| compound | symmetry | system | theory | remark | result |
|---|---|---|---|---|---|
| bare alpha-Al2O3 (0001) | - | Al atom (in CH3Al; bonded to C, and to 3 O of the surface) of reacted AlMe3 (split into CH3Al (on O) and 2 × CH3 (on Al)), adsorption density 0.73 nm⁻² | r2SCAN on r2SCAN+rVV10 geometries | other products may be lower | ground-state partial charge on Al from Bader analysis 2.39 e; Bader charge of Al with the core hole (hole charge included) 2.65 e; number of electrons gained by the adsorbate on core-hole formation from Bader analysis, which overestimates the charge transfer 0.31 |
| clean Al(111) surface | - | surface Al atom (bonded to 6 Al, and to Cl and Mo of the adsorbate; 0.4 Å above the adsorbate-free surface's top heavy atom) beside intact adsorbed MoO2Cl2, adsorption density 0.91 nm⁻² | r2SCAN on r2SCAN+rVV10 geometries | partly dissociated, with a bond stretched by over 18%; at best metastable, as a reacted form is lower | ground-state partial charge on Al from Bader analysis 0.65 e; Bader charge of Al with the core hole (hole charge included) -0.48 e |
| AlN (aluminium nitride) | - | nitrogen on the aluminum site, charge +2, atom: Al with 4 N at 1.85 to 2.05 Å, 3.1 Å from the defect | r2SCAN | - | ground-state q_Bader(Al) 2.39 e; Bader charge difference Δq of Al (defective minus pristine crystal) -0.01 e |
| CH3-functionalized a-SiO2 with 4.1 Si-CH3 sites per nm² | - | Al atom (in C4H10Al; bonded to 2 C, and to O of the surface) of reacted AlEt3 (split into C4H10Al (on O) and C2H5 (on Si)), adsorption density 0.69 nm⁻² | r2SCAN on r2SCAN+rVV10 geometries | one small patch, and a learned potential made the glass; other products may be lower | ground-state partial charge on Al from Bader analysis 2.29 e; Bader charge of Al with the core hole (hole charge included) 2.39 e; number of electrons gained by the adsorbate on core-hole formation from Bader analysis, which overestimates the charge transfer 0.21 |
| bare NiSi(010), in the setting Pnma, whose b is the shortest axis | - | Al atom (bonded to 3 C, and to 2 Ni of the surface) of intact adsorbed AlEt3, coverage 0.89 per nm² | r2SCAN on r2SCAN+rVV10 geometries | the thin slab distorts; the surface is metastable, as it has a lower form; at best metastable, as a reacted form is lower | ground-state partial charge on Al from Bader analysis 2.15 e; Bader charge of Al with the core hole (hole charge included) 1.67 e; number of electrons gained by the adsorbate on core-hole formation from Bader analysis, which overestimates the charge transfer 1.04 |
| bare NiAl(110) surface | - | surface Al atom (bonded to 6 Ni and 2 Al, and to N of the adsorbate; 0.4 Å above the adsorbate-free surface's top heavy atom; one of 2 alike) beside intact adsorbed Zr(NMe2)4, adsorption density 1.08 nm⁻² | r2SCAN on r2SCAN+rVV10 geometries | - | ground-state partial charge on Al from Bader analysis 1.81 e; Bader charge of Al with the core hole (hole charge included) 0.49 e |
| interstitially incorporated Al in amorphous Al3O3N | - | q = +3, mean over supercells | r2SCAN | a learned potential made the glass | Bader charge of aluminum (Al) at the saddle point of the diffusion hop 2.55 e; total magnetic moment at the transition state of migration 0 μ_B; closest-atom distance from Al in the transition-state configuration for migration 1.71 Å; E_strain(TS) of the amorphous host, migration 6.94 eV |
| bare Si(100), with buckled dimers (p(2×2)) | - | Al atom (in C4H10AlO; bonded to O and C, and to Si of the surface) of reacted AlMe2(OiPr) (split into C4H10AlO (on Si) and CH3 (on Si)), coverage 0.85 per nm² | r2SCAN on r2SCAN+rVV10 geometries | other products may be lower | ground-state partial charge on Al from Bader analysis 2.12 e; Bader charge of Al with the core hole (hole charge included) 1.26 e; number of electrons gained by the adsorbate on core-hole formation from Bader analysis, which overestimates the charge transfer 1.48 |
| bare RuAl(110) surface | - | surface Al atom (bonded to 6 Ru and 4 Al, and to Cl and Mo of the adsorbate; 0.2 Å below the adsorbate-free surface's top heavy atom) beside intact adsorbed MoO2Cl2, adsorption density 1.00 nm⁻² | r2SCAN on r2SCAN+rVV10 geometries | partly dissociated, with a bond stretched by over 18%; at best metastable, as a reacted form is lower | ground-state partial charge on Al from Bader analysis 1.97 e; Bader charge of Al with the core hole (hole charge included) 0.59 e |
| cubic Ge (germanium) | Fd-3m, No. 227 | Al_Ge at the (111) extrinsic stacking fault, q = -1 | r2SCAN (VASP) | - | Bader charge of Al at the site nearest the fault plane 1.8 e; distance from Al on the site closest to the fault plane to its nearest Ge neighbor 2.453 Å; off-center displacement of Al at the site closest to the fault plane 0.01 Å; Bader charge on Al in the bulk-like region far from the fault 1.8 e; minimum Al–Ge distance far from the fault plane 2.451 Å; off-site shift Δr(Al) at a site remote from the fault 0.00 Å |
| interstitially incorporated Al in amorphous Y2Si2O7 | - | net charge +3, mean of per-cell minimum-energy sites | r2SCAN | a learned potential made the glass | Bader charge on the Al atom 2.59 e; total spin magnetic moment 0 μ_B |
| SiC | P63mc | Al on Si's site at the triple Shockley stacking fault (5,3) on (0001), 4H polytype, Zhdanov numbers counted towards the Si face, charge -1 | r2SCAN (VASP) | - | Bader charge of Al at the site nearest the fault plane 2.3 e; distance from Al on the site closest to the fault plane to its nearest C neighbor 1.969 Å; off-center displacement of Al at the site closest to the fault plane 0.00 Å; Bader charge on Al in the bulk-like region far from the fault 2.3 e; minimum Al–C distance far from the fault plane 1.972 Å; off-site shift Δr(Al) at a site remote from the fault 0.00 Å |
| an extra Al atom in amorphous HfSiO4 | - | charge +3, mean over cells | r2SCAN | a learned potential made the glass | Bader charge of aluminum (Al) at the saddle point of the diffusion hop 2.59 e; total magnetic moment at the transition state of migration 0 μ_B; closest-atom distance from Al in the transition-state configuration for migration 1.76 Å; E_strain(TS) of the amorphous host, migration 6.96 eV |